the reaction Ru(cod)(CO)* → Ru(CO)* + cod* on Ru(0001), cod: 1,5-cyclooctadiene / rev-vdW-DF2 (remark: the barrier may be too low, as DFT didn't follow the whole path; DFT didn't follow the whole path) / breaking Ru-C bond distance at the TS: 2.93 Å / imaginary frequency of the transition state (magnitude, rigid slab): 44 cm^-1 / Bader charge on the adsorbate in the transition state (net): -0.52 e / ZPE correction to the forward barrier: -0.16 eV